{"formula": "PbGaFe", "sg": "F4̄3m, No. 216", "xc": "DFT-r2SCAN", "remark": "not the ground state", "E_form [eV atom⁻¹]": 0.34}
{"formula": "PtNi2Si2", "sg": "P4/mbm", "xc": "DFT-HSE06", "remark": "doubtful: it includes the strain energy of another functional's geometry", "E_form [eV atom⁻¹]": -0.62}